DFT results

According to HSE06 on r²SCAN+rVV10 geometries, a Pbcn GeO2 (100) slab model (α-PbO2 prototype, 2 cation layers, no substrate) (indexed on a 4.3 × 5.3 × 4.8 Å cell, bare) (remark: not checked against measurements) has an E_bulk(parent crystal) − E_bulk(rutile, P42/mnm) of 114.9 meV per cation.